Computed values

When an antimony-on-selenium substitution in AgScP2Se6 (P-31c) (in the growth limit that most favours this defect) is calculated with r2SCAN+rVV10 with HSE06 band edges (remark: further charges may be stable), the E_f(q = +3, EF = E_VBM) is 0.74 eV, the E_f(q = +2, EF = E_VBM) is 1.03 eV, the E_f(q = +1, EF = E_VBM) is 1.29 eV, the E_f(q = 0, EF = E_VBM) is 1.86 eV and the E_f(q = -1, EF = E_VBM) is 2.94 eV. When antisite tellurium on the sulfur sublattice in ordered CuGaTe0.5S1.5 (C2) (growth environment most conducive to this defect, lattice site 4c (0.25, 0.28, 0.75)) is calculated with r2SCAN with HSE06 band edges, the E_f(q = 0, EF = E_VBM) is 0.17 eV, the E_f(q = -1, EF = E_VBM) is 2.50 eV and the E_f(q = -2, EF = E_VBM) is 4.54 eV.